compound; case; method; remark; modification-induced vacuum level shift, measured against the potential deep inside the slab [eV]
β-Si3N4(0001) with 6.0 F and 6.0 NH per nm², after adsorbing 1.3 HF per nm²; 1.50 nm² cell; r2SCAN+rVV10; a rebuilt layer, which a real surface needn't reach; 0.07
TiO2 (anatase) (101) surface, clean before treatment, with O loss of 0.9 atoms/nm² compensated by 2 F per lost O; surface unit cell of 1.16 nm²; HSE06//r2SCAN+rVV10; -; 0.41
initially bare amorphous InGaZnO4, after adsorbing 7.7 HF per nm²; 1.16 nm² cell; r2SCAN+rVV10; "a rebuilt layer, which a real surface needn't reach; one patch of a glass that a learned potential made"; -0.36
silicon (100) surface, initially bare with p(2×2) buckled dimers, with 5.1 × 10¹⁴ F atoms/cm² adsorbed; surface unit cell of 1.18 nm²; r2SCAN+rVV10; this method missed its lab check on level shifts; 0.90
a rearranged form of fluorinated wurtzite ZnO(10-10), with F, after replacing 2.2 O per nm² by 2 F each; 1.34 nm² cell; rev-vdW-DF2//r2SCAN+rVV10; a rebuilt layer, which a real surface needn't reach; 0.12
HfO2(-111) in the monoclinic phase, hydroxylated, with 2.3 atop and 2.3 bridge-site OH per nm² and 1.5 OH per nm² exchanged for Cl; surface unit cell of 1.31 nm²; rev-vdW-DF2//r2SCAN+rVV10; -; 0.09
2×1-reconstructed Si0.5Ge0.5(100) surface, one H on each dimer atom, after it has adsorbed 2.4 HF per nm²; surface unit cell of 1.23 nm²; rev-vdW-DF2//r2SCAN+rVV10; "a rebuilt layer, which a real surface needn't reach; one random arrangement of the alloy; r2SCAN+rVV10 missed its lab check on level shifts"; 0.41
AlN(10-10), with one OH on each top Al and one H on each top N, after replacing 2.2 OH per nm² by Cl; 0.93 nm² cell; r2SCAN+rVV10; the starting surface has a lower form; 0.62